First-principles data

Within DFT-PBEsol, silver replacing cadmium (Ag_{Cd}) in CdMgGe2P4 (space group I-4, No. 82) (1 out of 5) (remark: doubtful) is found to have a net spin moment of the cell of 0.230 μB and a largest spin moment on one atom of 0.025 μB.
Within r2SCAN+SOC, cadmium replacing silicon (Cd_{Si}) (site 2 of 4) in SiO2 (space group P1, No. 1) (1 out of 8) is found to have a net spin moment of the cell of 1.999 μB, a largest spin moment on one atom of 0.633 μB and a largest orbital moment on one atom, in size of 0.010 μB.
A neutral As vacancy (site 3 of 5) in InAl7P3As5 (space group Cm) (48-atom cell) was studied in SOGGA, where its net spin moment of the cell equals 0.998 μB and its largest spin moment on one atom equals 0.047 μB.
Pd substituting for Mg in Mg2C (space group Fm-3m) (6.25% Pd) was studied in WC, where its net spin moment of the cell equals 0.002 μB and its largest spin moment on one atom equals 0.000 μB.
A neutral O vacancy (next to 1 V) in VNbW2O10 (space group P4mm) (28-atom cell) was studied in DFT-r2SCAN, where its net spin moment of the cell equals 2.034 μB and its largest spin moment on one atom equals 1.501 μB.
Within rVV10, bismuth replacing molybdenum (Bi_{Mo}) (site 2 of 3) in Mo3WS7Te (space group Pm, No. 6) (1 out of 12) (remark: doubtful: the moment doesn't fit the electron count, so bands are partly filled on this k-mesh) is found to have a net spin moment of the cell of 0.569 μB and a largest spin moment on one atom of 0.066 μB.
Barium replacing tantalum (Ba_{Ta}) in LiNbO3-type TaLiO3 (1 out of 8) was studied in AM05, where its net spin moment of the cell equals 3 μB and its largest spin moment on one atom equals 0.551 μB.
Antimony replacing tellurium (Sb_{Te}) in CsAcTe2 (cesium actinium telluride) (space group R-3m, No. 166) (12.5% Sb doping) was studied in r2SCAN+D3(BJ)-ATM, where its net spin moment of the cell equals 1 μB and its largest spin moment on one atom equals 0.528 μB.
Rhenium replacing cadmium (Re_{Cd}) in sphalerite-type CdTe (1 out of 16) was studied in BLYP+U (remark: doubtful), where its net spin moment of the cell equals 0.749 μB and its largest spin moment on one atom equals 0.405 μB.
Nitrogen replacing oxygen (N_{O}) in MgAc2NiO6 (magnesium actinium nickel oxide) (space group Fm-3m, No. 225) (1 out of 24) was studied in DFT-HSE06, where its net spin moment of the cell equals 1 μB and its largest spin moment on one atom equals 0.701 μB.
Iron replacing zinc (Fe_{Zn}) in kesterite SnZnCu2S4 (1 out of 4) was studied in DFT-r2SCAN, where its net spin moment of the cell equals 4 μB and its largest spin moment on one atom equals 3.317 μB.
Within DFT-r2SCAN, a neutral thallium monovacancy (V_{Tl}) in Rb2KTlI4 (rubidium potassium thallium iodide) (space group P2/m, No. 10) (32-atom supercell) is found to have a net spin moment of the cell of 1 μB and a largest spin moment on one atom of 0.095 μB.
A neutral scandium monovacancy (V_{Sc}) in ScInN2 (scandium indium nitride) (space group P-4m2, No. 115) (32-atom supercell) was studied in DFT-PBEsol, where its net spin moment of the cell equals 3 μB and its largest spin moment on one atom equals 0.525 μB.
Within DFT-r2SCAN, neutral iodine on the lead site (I_{Pb}) (8-fold site) in Pb4F7I (space group Cmcm, No. 63) (24-atom supercell) (remark: doubtful: the cell's symmetry or starting geometry may have kept it from a lower structure) is found to have a net spin moment of the cell of 3 μB and a largest spin moment on one atom of 1.554 μB.
A neutral scandium monovacancy (V_{Sc}) (site 2 of 3) in YSc5N6 (yttrium scandium nitride) (space group P4/mmm, No. 123) (48-atom supercell) was studied in AM05, where its net spin moment of the cell equals 0.993 μB and its largest spin moment on one atom equals 0.133 μB.
A neutral La vacancy in La2FeAlO6 (space group I4/m) (40-atom cell) was studied in rev-vdW-DF2+U (remark: not the ground state), where its net spin moment of the cell equals 17 μB and its largest spin moment on one atom equals 4.048 μB.